{"compound": "a-SiO₂ (4.1 Si-CH₃/nm²)", "system": "reaction MoCl5 → MoCl4* + Cl* (opening one of the surface's Si-O bonds), 1.45 nm² cell", "method": "r2SCAN+rVV10", "remark": "may include the release of crowding strain; one patch of a glass that a learned potential made; the slab may have a lower form", "length of the new Mo-O bond in the product [angstrom]": 1.80, "length of the new Cl-Si bond in the product [angstrom]": 2.05}
{"compound": "wurtzite-structure (B4) CoO(0001) with 5.7 bridging OH per nm², standing in for the native oxide of cobalt", "system": "reaction Mo(NMe2)4 → Mo(NMe2)3* + NMe2* (with further changes of bonds; Mo(NMe2)4 = tetrakis(dimethylamido)molybdenum), 1.40 nm² cell", "method": "r2SCAN+rVV10", "remark": "other bonds change too", "length of the new Mo-O bond in the product [angstrom]": 2.22, "length of the new N-Co bond in the product [angstrom]": 2.08}
{"compound": "a-WO₃ with 4.1 OH/nm² (W native oxide model)", "system": "reaction MoO2Cl2 → MoO2Cl* + Cl*, 1.46 nm² cell", "method": "r2SCAN+rVV10", "remark": "one patch of a glass that a learned potential made", "length of the new Mo-O bond in the product [angstrom]": 1.84, "length of the new Cl-W bond in the product [angstrom]": 2.32}
{"compound": "hydroxylated (-111) surface of monoclinic ZrO₂, with 4.5 bridging OH groups per nm²", "system": "reaction O-H* + MoO2Cl2 → O-MoO2Cl* + HCl, 1.33 nm² cell", "method": "r2SCAN+rVV10", "length of the new Mo-O bond in the product [angstrom]": 1.78}
{"compound": "non-crystalline Ta₂O₅ with 4.7 surface OH groups per square nanometer", "system": "reaction MoOCl4 → MoOCl3* + Cl* (with one of the surface's O pulled off it and onto the Mo), 1.27 nm² cell", "method": "r2SCAN+rVV10", "remark": "one patch of a glass that a learned potential made; other bonds change too; the slab has a lower form", "length of the new Mo-O bond in the product [angstrom]": 1.69, "length of the new Cl-Ta bond in the product [angstrom]": 2.45}
{"compound": "Cu2O(100) with 5.6 bridging OH per nm² (a model of copper's native oxide)", "system": "reaction MoF6 → MoF5* + F*, 1.43 nm² cell", "method": "r2SCAN+rVV10", "length of the new Mo-O bond in the product [angstrom]": 2.12, "length of the new F-Cu bond in the product [angstrom]": 2.18}
{"compound": "disordered RuO₂ on Ru(0001) with an OH density of 3.8 nm⁻² (ruthenium native-oxide model)", "system": "reaction O-H* + MoOCl4 → O-MoOCl3* + HCl, 1.57 nm² cell", "method": "r2SCAN+rVV10", "remark": "one patch of a glass that a learned potential made; other bonds change too", "length of the new Mo-O bond in the product [angstrom]": 1.75}